compound	space group	system	functional	remark	result
PdAsSe	-	(110) film, about 9 Å thick, with Te for the outermost Se	DFT (r2SCAN)	-	density of states within about 0.2 eV of the Fermi level 0.449 states/eV per atom
barium monosilicide (BaSi)	-	thin film exposing the (100) face, approx. thickness 7 Å, Sr instead of the outermost Ba	vdW-DF-cx	-	density of states within about 0.2 eV of the Fermi level 0.692 states/eV per atom
3R-tantalum disulfide	-	-	DFT (r2SCAN)	-	density of states within about 0.2 eV of the Fermi level 0.707 states/eV per atom; mean Fermi velocity 2.835 10⁵ m/s
CoAuSi₄(112̄0) slab	R3̄m	7.8 Å thick layer	WC	-	density of states within about 0.2 eV of the Fermi level 0.419 states/eV per atom
body-centered cubic molybdenum(110) slab	-	6.7 Å thick layer	DFT-PBE	-	density of states within about 0.2 eV of the Fermi level 1.029 states/eV per atom
SrCdSi3	I4mm	(100) surface, 9.3 Å film	DFT-PBE	doubtful	density of states within about 0.2 eV of the Fermi level 0.508 states/eV per atom
WMoSi₄(100) slab	C2/m	11.8 Å thick layer	DFT-PBEsol	-	density of states within about 0.2 eV of the Fermi level 0.432 states/eV per atom
Ti₂SiGe(010) slab	C2/m	3.6 Å thick layer	DFT (r2SCAN)	-	density of states within about 0.2 eV of the Fermi level 1.184 states/eV per atom
FeB-type MnB	Pnma	-	rev-vdW-DF2	-	density of states within about 0.2 eV of the Fermi level 0.623 states/eV per atom; spin polarisation near the Fermi level 27.96 %; largest spin moment on one atom 1.800 μB
D022 NbAl3	I4/mmm	-	DFT (r2SCAN)	-	density of states within about 0.2 eV of the Fermi level 0.116 states/eV per atom
Cu₃Al₂	C2/m	-	DFT-PBEsol	-	density of states within about 0.2 eV of the Fermi level 0.223 states/eV per atom
Ge₃Si₂C	Cm	-	DFT-PBE	-	density of states within about 0.2 eV of the Fermi level 0.087 states/eV per atom